DFT results

| Formula | Symmetry | Method | Result |
|---|---|---|---|
| YRh4Si2 | Pnma | DFT-r2SCAN | per-atom electron population of the occupied Y(4d) states 2.0; Y 4d-band center vs. E_F (occupied states) -3.17 eV; per-atom electron population of the occupied Rh(4d) states 8.4; Rh 4d-band center vs. E_F (occupied states) -2.81 eV; per-atom electron population of the occupied Si(3p) states 2.7; Si 3p-band center vs. E_F (occupied states) -4.31 eV |
| cubic Co10GaB3 | Fm-3m | DFT-r2SCAN | per-atom electron population of the occupied Co(3d) states 7.8; Co 3d-band center vs. E_F (occupied states) -2.60 eV; per-atom electron population of the occupied Ga(4s) states 1.2; Ga 4s-band center vs. E_F (occupied states) -7.60 eV; per-atom electron population of the occupied Ga(4p) states 2.6; Ga 4p-band center vs. E_F (occupied states) -4.10 eV |
| tetragonal Ta5Sb4 | I4/m | DFT-r2SCAN | per-atom electron population of the occupied Ta(5d) states 4.2; Ta 5d-band center vs. E_F (occupied states) -2.34 eV; per-atom electron population of the occupied Sb(5s) states 1.6; Sb 5s-band center vs. E_F (occupied states) -9.92 eV; per-atom electron population of the occupied Sb(5p) states 3.4; Sb 5p-band center vs. E_F (occupied states) -3.67 eV |
| monoclinic CaCu2GaF8 | C2/m | r2SCAN+U | per-atom electron population of the occupied Cu(3d) states 9.5; Cu 3d-band center vs. E_F (occupied states) -2.98 eV; per-atom electron population of the occupied Ga(4s) states 0.4; Ga 4s-band center vs. E_F (occupied states) -9.41 eV; per-atom electron population of the occupied Ga(4p) states 0.5; Ga 4p-band center vs. E_F (occupied states) -7.41 eV |
| BaPd2SnP | P4/nmm | DFT-r2SCAN | per-atom electron population of the occupied Ba(5p) states 6.0; Ba 5p-band center vs. E_F (occupied states) -13.19 eV; per-atom electron population of the occupied Pd(4d) states 9.3; Pd 4d-band center vs. E_F (occupied states) -3.21 eV; per-atom electron population of the occupied Sn(5s) states 1.5; Sn 5s-band center vs. E_F (occupied states) -7.34 eV |
| triclinic K2Cu3FeF12 | P1 | r2SCAN+U | per-atom electron population of the occupied K(3p) states 6.0; centroid of the occupied K 3p PDOS (E_VBM = 0) -11.20 eV; per-atom electron population of the occupied Cu(3d) states 8.9; centroid of the occupied Cu 3d PDOS (E_VBM = 0) -3.64 eV; per-atom electron population of the occupied Fe(3d) states 5.5; centroid of the occupied Fe 3d PDOS (E_VBM = 0) -5.73 eV |
| K7O2I2Br | I4/mmm | r2SCAN+rVV10 | per-atom electron population of the occupied K(3p) states 6.0; centroid of the occupied K 3p PDOS (E_VBM = 0) -14.09 eV; per-atom electron population of the occupied O(2p) states 5.4; centroid of the occupied O 2p PDOS (E_VBM = 0) -0.47 eV; per-atom electron population of the occupied I(5p) states 5.7; centroid of the occupied I 5p PDOS (E_VBM = 0) -3.46 eV |
| tetragonal TiFeIr2 | P4/mmm | DFT-r2SCAN | per-atom electron population of the occupied Ti(3d) states 2.8; Ti 3d-band center vs. E_F (occupied states) -3.03 eV; per-atom electron population of the occupied Fe(3d) states 6.5; Fe 3d-band center vs. E_F (occupied states) -3.53 eV; per-atom electron population of the occupied Ir(5d) states 8.0; Ir 5d-band center vs. E_F (occupied states) -3.44 eV |
| tetragonal Zr2NiPdCu2Al2 | P-4m2 | DFT-r2SCAN | per-atom electron population of the occupied Zr(4d) states 3.3; Zr 4d-band center vs. E_F (occupied states) -2.57 eV; per-atom electron population of the occupied Ni(3d) states 8.8; Ni 3d-band center vs. E_F (occupied states) -1.96 eV; per-atom electron population of the occupied Pd(4d) states 9.2; Pd 4d-band center vs. E_F (occupied states) -3.84 eV |
| orthorhombic Cs2BeGeSe4 | Fddd | r2SCAN+rVV10 | per-atom electron population of the occupied Cs(5p) states 6.0; centroid of the occupied Cs 5p PDOS (E_VBM = 0) -8.04 eV; per-atom electron population of the occupied Ge(4s) states 1.2; centroid of the occupied Ge 4s PDOS (E_VBM = 0) -9.15 eV; per-atom electron population of the occupied Ge(4p) states 2.2; per-atom electron population of the occupied Se(4p) states 4.7 |
| hexagonal YbZnIn | P6_3/mmc | DFT-r2SCAN | per-atom electron population of the occupied Yb(5d) states 2.1; Yb 5d-band center vs. E_F (occupied states) -2.99 eV; per-atom electron population of the occupied Yb(4f) states 13.7; Yb 4f-band center vs. E_F (occupied states) -0.32 eV; per-atom electron population of the occupied Zn(3d) states 9.9; Zn 3d-band center vs. E_F (occupied states) -7.45 eV |
| Mg2SnTa2O8 | C2/c | DFT-r2SCAN | per-atom electron population of the occupied O(2p) states 5.0; centroid of the occupied O 2p PDOS (E_VBM = 0) -3.71 eV |
| monoclinic CaInNbO5 | C2/c | DFT-r2SCAN | per-atom electron population of the occupied In(5s) states 0.6; centroid of the occupied In 5s PDOS (E_VBM = 0) -4.93 eV; per-atom electron population of the occupied In(5p) states 0.7; centroid of the occupied In 5p PDOS (E_VBM = 0) -2.90 eV; per-atom electron population of the occupied Nb(4d) states 2.5; centroid of the occupied Nb 4d PDOS (E_VBM = 0) -3.54 eV |
| cubic BaSr7Ti8O24 | Pm-3m | DFT-r2SCAN | per-atom electron population of the occupied Ba(5p) states 5.9; centroid of the occupied Ba 5p PDOS (E_VBM = 0) -10.17 eV; per-atom electron population of the occupied Ti(3d) states 2.0; centroid of the occupied Ti 3d PDOS (E_VBM = 0) -3.34 eV; per-atom electron population of the occupied O(2p) states 5.1; centroid of the occupied O 2p PDOS (E_VBM = 0) -2.26 eV |
| orthorhombic LuMn2O5 | Pbam | r2SCAN+U | per-atom electron population of the occupied Lu(5d) states 1.1; centroid of the occupied Lu 5d PDOS (E_VBM = 0) -3.84 eV; per-atom electron population of the occupied Lu(4f) states 14; centroid of the occupied Lu 4f PDOS (E_VBM = 0) -2.78 eV; per-atom electron population of the occupied Mn(3d) states 4.8; centroid of the occupied Mn 3d PDOS (E_VBM = 0) -3.94 eV |
| triclinic C18H11N3O2 | P1 | r2SCAN+rVV10 | per-atom electron population of the occupied N(2p) states 2.9; centroid of the occupied N 2p PDOS (E_VBM = 0) -4.82 eV |
| tetragonal BaIr2Sn2 | P4/nmm | DFT-r2SCAN | per-atom electron population of the occupied Sn(5p) states 2.8; Sn 5p-band center vs. E_F (occupied states) -3.39 eV |
| orthorhombic LaHfCo6B4 | Pmmm | DFT-r2SCAN | per-atom electron population of the occupied Co(3d) states 7.8; Co 3d-band center vs. E_F (occupied states) -2.39 eV; per-atom electron population of the occupied B(2p) states 2.6; B 2p-band center vs. E_F (occupied states) -4.15 eV |
| orthorhombic YRhIn | Pnma | DFT-r2SCAN | per-atom electron population of the occupied In(5p) states 2.2; In 5p-band center vs. E_F (occupied states) -2.75 eV |
| cubic ZrCuAgAl | F-43m | DFT-r2SCAN | per-atom electron population of the occupied Al(3p) states 2.8; Al 3p-band center vs. E_F (occupied states) -3.35 eV |
| hexagonal Mo4Mn3 | P6/mmm | DFT-r2SCAN | per-atom electron population of the occupied Mo(4d) states 5.3; Mo 4d-band center vs. E_F (occupied states) -2.51 eV; per-atom electron population of the occupied Mn(3d) states 5.7; Mn 3d-band center vs. E_F (occupied states) -2.79 eV |
| tetragonal LaAgAuAl2 | I-4m2 | DFT-r2SCAN | per-atom electron population of the occupied Au(5d) states 9.6; Au 5d-band center vs. E_F (occupied states) -5.09 eV; per-atom electron population of the occupied Al(3p) states 2.4; Al 3p-band center vs. E_F (occupied states) -2.51 eV |
| SrCa3Ni8 | R3m | DFT-r2SCAN | per-atom electron population of the occupied Ni(3d) states 9.0; Ni 3d-band center vs. E_F (occupied states) -1.66 eV |
| Y2AuGa | Amm2 | DFT-r2SCAN | per-atom electron population of the occupied Ga(4p) states 2.6; Ga 4p-band center vs. E_F (occupied states) -1.78 eV |